DFT results

RPBE ΔSCF on r2SCAN+rVV10 geometries gives a C atom (in C11H10Co2O5; bonded to O and Co) of the adsorbed product of the step CCTBA → CO* + C11H10Co2O5* (CCTBA dissociates at its Co-C bond) on bare Cu(111) (coverage 1.14 per nm²) (remark: its lab check passed, but had no case like this; the product may have lower forms) a binding energy of the C 1s photoemission line (zero at the Fermi level, calibrated using one measured line) of 286.36 eV.